SrMn2Sb2 (P-3m1), Si substituting for Sb, 1 in 12 by r2SCAN => substitution energy 1.34 eV
IrAg2CuAl4 (P3m1, trigonal), Ag(Al)× (next to 3 Ir), pure-element reservoirs, 32-atom supercell by LDA (remark: doubtful: it includes the strain energy of another functional's geometry) => formation energy 1.92 eV